First-principles data

PdGeF6 in R-3
functional: r2SCAN
ρ_calc: 4.87 g/cc
E_compound − E_competing phases: -86 meV/atom
cohesive energy: 3.85 eV/atom

LaTiTaO6 in Pna21
functional: r2SCAN
ρ_calc: 6.80 g/cc
E_compound − E_competing phases: -20 meV/atom
cohesive energy: 7.21 eV/atom

YCo3Ni2 in P6/mmm
functional: r2SCAN
ρ_calc: 7.78 g/cc
E_compound − E_competing phases: 49 meV/atom
cohesive energy: 4.75 eV/atom
N(EF): 0.90 per eV per atom

CsTlSiS3 in C2/m
functional: r2SCAN+rVV10
ρ_calc: 4.33 g/cc
E_compound − E_competing phases: -8 meV/atom
cohesive energy: 3.90 eV/atom

La3SCl3 in I4132
functional: r2SCAN+rVV10
ρ_calc: 4.81 g/cc
E_compound − E_competing phases: -6 meV/atom
cohesive energy: 5.16 eV/atom
N(EF): 0.42 per eV per atom

LaCO in C2/m
functional: r2SCAN+rVV10
ρ_calc: 5.41 g/cc
E_compound − E_competing phases: 49 meV/atom
cohesive energy: 7.08 eV/atom

BiGa2S4 in P4/nnc
functional: r2SCAN+rVV10
ρ_calc: 4.71 g/cc
E_compound − E_competing phases: -27 meV/atom
cohesive energy: 3.71 eV/atom

Nb3Fe20B6 in Fm-3m
functional: r2SCAN
ρ_calc: 7.77 g/cc
E_compound − E_competing phases: 83 meV/atom
cohesive energy: 5.33 eV/atom
N(EF): 0.54 per eV per atom

Mg6Cu16Si7 in Fm-3m
functional: PBEsol
ρ_calc: 5.85 g/cc
E_compound − E_competing phases: -22 meV/atom
N(EF): 0.20 per eV per atom
experiment: density 5.57 g/cm³ (Th6Mn23 type)

Sc6O in P-31m
functional: r2SCAN
ρ_calc: 3.24 g/cc
E_compound − E_competing phases: 17 meV/atom
cohesive energy: 4.76 eV/atom
N(EF): 0.78 per eV per atom

DyZnAsO in P4/nmm
functional: r2SCAN
ρ_calc: 7.75 g/cc
E_compound − E_competing phases: -36 meV/atom

Ag2In2SeS3 in C2
functional: r2SCAN+rVV10
ρ_calc: 5.15 g/cc
E_compound − E_competing phases: 7 meV/atom
cohesive energy: 3.48 eV/atom